Simulation summary

Q: What does r2SCAN ΔSCF on r2SCAN+rVV10 geometries give for a surface Mg atom (bonded to 5 O, and to Cl of the adsorbate; 0.1 Å above the adsorbate-free surface's top heavy atom; one of 3 alike) beside intact adsorbed SiHCl3 on pristine MgO(100) (surface coverage 0.71 nm⁻²) (remark: its lab check passed, but had no case like this; its calibration, in a metal, may not carry over; a bond of the surface opens)?
A: The Mg 2p3/2 binding energy (referenced to the vacuum level of the adsorbate-free surface, calibrated to one measured line) is 53.90 eV.